First-principles data

* BaGa2As2 (space group P21/c, monoclinic): r²SCAN density 5.44 g/cm³, energy above competing phases -29 meV/atom, cohesive energy 3.49 eV/atom; vs experiment: BaGa2As2 (phase not stated): density 5.53 g/cm³ (200 K, calculated from X-ray cell)
* Cu2ZnSnTe3Se (space group Cm, monoclinic): r²SCAN density 5.90 g/cm³, energy above competing phases 39 meV/atom, cohesive energy 3.05 eV/atom
* Hg2SnGeAs4 (space group I-4): r2SCAN+rVV10 density 6.98 g/cm³, energy above competing phases 38 meV/atom, cohesive energy 2.67 eV/atom, states at Fermi level 0.00 per eV per atom
* Ba16Hf7WO32 (space group P4/mmm, tetragonal): PBE0 density 7.41 g/cm³, energy above competing phases 20 meV/atom
* ZnGa2O4 spinel: r2SCAN+U+rVV10 density 6.23 g/cm³; vs experiment: density 6.1544 g/cm³
* CsPtGe (space group Cmce, orthorhombic): r²SCAN density 6.74 g/cm³, energy above competing phases -28 meV/atom, cohesive energy 3.88 eV/atom, states at Fermi level 0.27 per eV per atom
* Ba2Ti5O9 (space group Pmm2): r2SCAN+U density 5.49 g/cm³, energy above competing phases 40 meV/atom
* Ta2Te (space group P4/nmm): rev-vdW-DF2 density 12.57 g/cm³, energy above competing phases -7 meV/atom, states at Fermi level 0.81 per eV per atom
* BaCa(O2)2 (space group P-1): r²SCAN density 4.42 g/cm³, energy above competing phases 73 meV/atom, cohesive energy 4.61 eV/atom
* Ga2Si3O8 (space group P-1): r²SCAN density 3.14 g/cm³, cohesive energy 5.80 eV/atom
* LaFe2Ge2 (space group I4/mmm): GGA-PBEsol density 7.89 g/cm³, energy above competing phases -9 meV/atom, states at Fermi level 0.71 per eV per atom
* cubic double perovskite Ba2CaMoO6, ISPIN = 1: r²SCAN density 5.70 g/cm³, cohesive energy 5.83 eV/atom